First-principles data

CdTiSeO6 (space group P-31c) by DD-RSH-CAM -> calculated lowest direct band-gap energy E_dir 4.915 eV
W2S3Se (space group Cm) by rev-vdW-DF2 -> calculated lowest direct band-gap energy E_dir 1.516 eV
SiBi4Te7 (space group P-3m1), +1.5% biaxial strain in the (0001) plane by HSE06 -> calculated lowest direct band-gap energy E_dir 0.812 eV
Ba2ZrSnS6 (space group Pmn2_1) by LAK -> calculated lowest direct band-gap energy E_dir 1.957 eV
Zr2SnS6 (space group P-3m1) by r2SCAN -> calculated lowest direct band-gap energy E_dir 1.899 eV
La2CdZnP2O2 (space group P-4m2), on the lattice of La2CdZnAs2O2 by PBEsol -> calculated lowest direct band-gap energy E_dir 0.902 eV
CoAsO4 (space group P2/m) by GW (G0W0 from HSE06) -> calculated lowest direct band-gap energy E_dir 4.652 eV
GaAl3BP5 (space group R3m) by GW (G0W0 from PBEsol) -> calculated lowest direct band-gap energy E_dir 1.781 eV
Lu2SSe2 (space group Immm) by PBEsol -> calculated lowest direct band-gap energy E_dir 1.250 eV
B5P2Bi2Sb (space group R3m), -1.2% biaxial strain in the (11-20) plane by r2SCAN (remark: doubtful: the gap is so narrow that the bands may be crossed or inverted) -> calculated lowest direct band-gap energy E_dir 0.488 eV
Cl (space group I-43m) by HSE06+D3 (remark: doubtful: two programs disagree under rev-vdW-DF2) -> calculated lowest direct band-gap energy E_dir 3.776 eV
Sc3Al2Ga2N7 (space group R3m) by WC -> calculated lowest direct band-gap energy E_dir 1.818 eV
BaSrSbBr (space group R3m) by HSE06 -> calculated lowest direct band-gap energy E_dir 1.875 eV, polycrystalline shear modulus in the Voigt-Reuss-Hill approximation 11.17 GPa, Young's modulus (Voigt–Reuss–Hill average) 28.64 GPa, C11 42.74 GPa, C12 17.20 GPa, C13 14.01 GPa
TlAuCdS2 (space group P2/c), on the lattice of TlAgCdS2 by Hartree-Fock -> calculated lowest direct band-gap energy E_dir 7.750 eV
Bi2PS2 (space group C2/m) by BLYP -> calculated lowest direct band-gap energy E_dir 0.292 eV
Sr4CaTe5 (space group R-3m), on the lattice of Ba4CaTe5 by evGW@r2SCAN -> calculated lowest direct band-gap energy E_dir 3.675 eV